Crystal & System & Method & Remark & Result \\
\hline
interstitial C near the a-Al$_2$O$_3$/a-InGaZn$_4$O$_7$ interface & 1.8 Å into the amorphous InGaZn4O7 from interface 1, bonded to 3 O at charge +4, bonded to 1 O + 2 Zn at charge 0 & r²SCAN & one site in one model; not converged with the cell's size; its depth differs with its charge; the same calculation in HSE06 missed its lab check & effective correlation energy U_eff at charge state +3 -1.57 eV; effective correlation energy U_eff at charge state +2 2.19 eV \\
amorphous In-Zn oxide (In:Zn = 1:5) & In atom (bonded to 6 O; 3.60 Å from the defect) at an O vacancy holding one H (charge +1; as H on metal; the missing O was bonded to 4 Zn; nearest metals Zn at 1.9 Å, Zn at 1.9 Å, Zn at 2.1 Å, Zn at 2.6 Å and Zn at 3.2 Å) & r²SCAN & such values missed their lab check, which had only other elements; a learned potential made the glass; the sign means little, as η is near 1 & ¹¹⁵In NMR quadrupolar coupling parameter C_Q 201 MHz; asymmetry parameter of the nuclear quadrupole interaction 0.91 \\